trigonal SnGeTe3 in P-31m, freestanding sheet, 1L / BEEF-vdW / cleavage energy: 0.21 J/m2